DFT results

With optB86b-vdW, we obtain for trigonal lead diselenide [#164] a net magnetic moment μ of 0.00 μB/atom.